{"formula": "gaseous GaMe(vinyl)", "case": "name: methyl(vinyl)gallium", "xc": "binary-encounter-Bethe (BEB) theory on G0W0 levels//ωB97X-D3(BJ)", "remark": "not checked against measurements", "total electron-impact ionization cross section at 50 eV [Å²]": 11.6, "total electron-impact ionization cross section at 70 eV [Å²]": 12.1, "total electron-impact ionization cross section at 100 eV [Å²]": 11.7, "total electron-impact ionization cross section at 200 eV [Å²]": 9.29, "total electron-impact ionization cross section at 500 eV [Å²]": 5.63, "total electron-impact ionization cross section at 1000 eV [Å²]": 3.50}
{"formula": "amorphous Al2O3 with 7.2 F per nm²", "case": "C atom (bonded to 3 F and C; one of 2 alike) of intact adsorbed hexafluoroacetylacetone (enol), coverage 0.90 per nm²", "xc": "HSE06 ΔSCF on r2SCAN+rVV10 geometries", "remark": "its lab check passed, but had no case like this; one small patch, and a learned potential made the glass; the surface is metastable, as it has a lower form", "BE(C 1s) relative to E_vac of the surface prior to adsorption (single-line experimental calibration) [eV]": 299.33}
{"formula": "CoSi2", "sg": "Fm-3m, no. 225", "case": "V_Si–B complex, B with 4 Co and 3 Si neighbors, incl. vacancy formation, μ_B from B2H6 with H2 released, μ_Si from pure Si", "xc": "DFT (r2SCAN)", "remark": "not checked against measurements", "solution energy without ZPE correction [eV]": 1.94, "E_sol (with ZPE) [eV]": 1.58}
{"formula": "amorphous Al2O3 film on amorphous InGaZnO4", "case": "O atom (bonded to 1 H at 0.96 Å, 1 Ga at 2.07 Å, 1 In at 2.21 Å and 1 Zn at 2.29 Å; bonded to the added H; 0.9 Å into the amorphous InGaZnO4 from the interface) at an O vacancy with added H (charge +3; 0.4 Å into the amorphous InGaZnO4 from the interface) in a stack", "xc": "r2SCAN ΔSCF on HSE06 geometries", "remark": "atoms' shifts narrowly missed their lab check; one small model of the interface; includes a wider rearrangement of the stack; an unsure alignment; atoms move off their sites; the passivant doesn't stay bonded at the defect", "O 1s core-level shift (CLS) referenced to the same atom in the defect-free cell [eV]": 2.61}
{"formula": "O-vacancy defect close to the Al2O3-on-InP(001) interface (InP termination: In)", "case": "0.7 Å into the amorphous Al2O3 from interface 2, the lower cation-terminated (001) face of InP against Al2O3, at a site bonded to 2 Al + 1 In", "xc": "hybrid DFT (HSE06)", "remark": "one site in one model; a metastable level; a lower structure may be missing; this method missed its lab check; includes rebonding", "ΔQ between the relaxed geometries of charge states +2 and +1 [amu^½ Å]": 11.5}
{"formula": "3C-SiC", "case": "B_Si–Al_Si pair, ground-state configuration in each charge state", "xc": "hybrid DFT (HSE06)", "remark": "the pair may not be bound; not checked against measurements", "(-1/-2) double acceptor level above the valence band [eV]": 1.03, "pressure coefficient of the (-1/-2) transition level relative to the valence band maximum [meV/GPa]": 3, "pressure coefficient of E_C − ε(-1/-2) [meV/GPa]": -6}
{"formula": "β-Ga2O3", "case": "S_O–Be_Ga pair, charge 0, spin 1/2, on the Ga site with 4 O at a mean 1.84 Å and the O site with 3 Ga at a mean 1.91 Å, about Cs symmetry, nucleus: Ga with 5 O at 1.93 to 2.11 Å and 1 S at 2.32 Å, 2.32 Å from the atom with the most spin, mean of 2 alike", "xc": "PBEsol on HSE06 geometries", "remark": "this charge is never the stable one; the isotropic part lacks core polarization", "⁶⁹Ga isotropic hyperfine coupling [MHz]": -45.3, "Ga-69 dipolar hyperfine constant A_dip (A∥ = A_iso + 2A_dip) [MHz]": -0.57}
{"formula": "Zr(cyclo[C(CH2)CHCHCHCH]) adsorbed on Al-terminated D023-ZrAl3(110)", "xc": "RPBE//rev-vdW-DF2", "remark": "the same calculation in rev-vdW-DF2 missed its lab check", "E_form (ref. Zr(s), CH4(g), H2(g)) [eV]": 5.78}
{"formula": "bilayer of SnSSe (Se-Sn-S from the bottom) on GaSe in AbbA AbC stacking", "case": "anion positions in capital letters, lowest plane first, strained to remove the lattice mismatch", "xc": "rev-vdW-DF2", "remark": "not checked against measurements", "Δφ (electrostatic potential in vacuum, above minus below) [mV]": -408.6}
{"formula": "aqueous Si-O scission with F⁻ as the etching species (SiF3-OSiH3 cluster for SiO2)", "case": "no further explicit waters, etchant at 1 mol/L, associative path", "xc": "ωB97M-V/SMD//B3LYP-D4", "remark": "this method missed its lab check; no saddle was found, so a constrained structure stands in for it; with so few waters the separated reactants lie too high, so the etchant seems too reactive", "ΔE(TS2, Si–O cleavage) relative to separated reactants [kJ/mol]": 10.0}
{"formula": "amorphous In-Ga-Zn oxide (In:Ga:Zn = 2:1:2)", "case": "O atom (bonded to 1 In and 3 Zn; 3.36 Å from the defect) at interstitial H (charge -1; as a hydroxyl; nearest metals Zn at 2.4 Å, Zn at 2.5 Å, In at 2.7 Å, In at 2.9 Å and In at 3.0 Å)", "xc": "DFT (r2SCAN)", "remark": "such values missed their lab check; a learned potential made the glass; it may ionize in a larger cell; metals trap two of the electrons, and in HSE06 such forms are almost never as stable as charge +1; includes a lasting rearrangement of the glass", "C_Q (e²qQ/h) of ¹⁷O [MHz]": -2.92, "quadrupole asymmetry parameter η": 0.76}
{"formula": "amorphous Ga-Zn oxide (Ga:Zn = 1:5)", "case": "O atom (bonded to 4 Zn; 2.51 Å from the defect) at an O vacancy with one H 2.8 Å away (charge -1; as H on metal; the missing O was bonded to 1 Ga and 2 Zn; the metals nearest to the vacant site are Zn at 1.5 Å, Ga at 1.6 Å, Zn at 1.9 Å, Zn at 3.2 Å and Zn at 3.5 Å)", "xc": "DFT (r2SCAN)", "remark": "such values missed their lab check; a learned potential made the glass; metals trap two of the electrons, and in HSE06 such forms are almost never as stable as charge +1", "C_Q (e²qQ/h) of ¹⁷O [MHz]": 4.27, "quadrupole asymmetry parameter η": 0.34}
{"formula": "α-quartz GeO2", "sg": "P3121", "case": "vacancy of Ge, net spin 0 μB at charge 0 and 1 μB at charge -1, in a metastable form at charge -1", "xc": "hybrid DFT (HSE06)", "remark": "one charge is never the lowest (negative U); from an extrapolated curve; such barriers missed their lab check, and real ones can be far lower", "classical electron capture barrier at charge 0 from the configuration coordinate diagram [eV]": 0.26, "electron capture barrier from Marcus theory (initial charge state 0) [eV]": 0.24, "Marcus barrier for valence-band hole capture by the -1 charge state [eV]": 1.52}
{"formula": "single-layer Al2Te3 with an α-In2Se3-type structure", "case": "optimized from a polar initial structure, lower metal tetrahedrally and upper metal octahedrally coordinated", "xc": "r2SCAN+rVV10", "remark": "not checked against measurements", "theoretical band-gap energy [eV]": 1.18}
{"formula": "Si-I", "case": "S_Si–C_Si pair, μ_tot(q = +1) = 1 μB, μ_tot(q = 0) = 0 μB", "xc": "HISS", "remark": "this method missed its lab check", "(+1/0) donor level above the valence band [eV]": 0.68, "(+1/0) donor level below the conduction band [eV]": 0.74}
{"formula": "bare AlN(10-10)", "case": "ordered monolayer of the carboxylic acid C12H22O2 (R-COOH → RCOO* + H*, R = undec-10-enyl, H* on a surface anion), 4.32 molecules per nm², 2 per cell", "xc": "optB88-vdW on rev-vdW-DF2 geometries", "remark": "not checked against measurements", "monolayer formation energy per molecule from the uncoated substrate and the vapor (negative values favorable) [eV]": -5.21}